First-principles data

| formula | symmetry | case | functional | remark | result |
|---|---|---|---|---|---|
| hexagonal SnSSe | #186 | substitutional Cl on the S site, site fraction 1/8 | DFT-r2SCAN | doubtful: it includes the strain energy of another functional's geometry | energy of substitution -0.33 eV |
| ScZrN2 | R-3m | - | DFT-PBEsol | - | E_f -2.04 eV atom⁻¹ |
| rhombohedral AuAg3Se2 | #155 | (10-10)-oriented surface, film thickness 6.3 Å | MS-B86bl | - | E_vac − E_CBM 4.24 eV |
| Sc8RuCu2 | P-1 | neutral Sc interstitial, 33-atom cell, from the pure elements | r2SCAN+SOC | doubtful: it includes the strain energy of another functional's geometry | E_f 2.83 eV |
| Mg2InSbN4 | Pmn21 | Bi substituting for Sb, 1 in 4 | DFT-HSE06 | doubtful: it includes the strain energy of another functional's geometry | energy of substitution 2.10 eV |
| orthorhombic VTiO4 | #26 | - | rSCAN | doubtful: it includes the strain energy of another functional's geometry | E_f -2.97 eV atom⁻¹ |
| trigonal NiPdFeMn | #156 | - | MACE-MPA-0 (machine-learned potential) | - | G_VRH 53.43 GPa; VRH-averaged elastic modulus E 138.8 GPa; elastic stiffness constant C11 169.0 GPa; elastic stiffness constant C12 87.55 GPa; elastic stiffness constant C13 61.49 GPa; elastic stiffness constant C33 296.8 GPa |
| monoclinic trihafnium tetranitride | #12 | (001)-oriented surface, film thickness 16.2 Å | DFT-PBEsol | - | surface energy σ 1.42 J/m2 |
| orthorhombic K3F2Br | #71 | (100)-oriented surface, film thickness 6.4 Å | SevenNet-0 (machine-learned potential) | - | surface energy σ 0.27 J/m2 |
| monoclinic TaCs2F2Br4 | #12 | neutral F vacancy, 36-site supercell | DFT-HSE06 | - | DOS within ~0.4 eV of EF 0.297 states/eV per atom |
| BaCrS3 | P63/mmc | - | OFR2 | - | DOS within ~0.4 eV of EF 0.626 states/eV per atom; spin polarisation near the Fermi level 51.46 %; maximum local spin moment 1.952 Bohr magnetons |
| tetragonal NiPt8 | #139 | (100)-oriented surface, film thickness 4.1 Å | EAM (force field) | - | surface energy σ 2.69 J/m2 |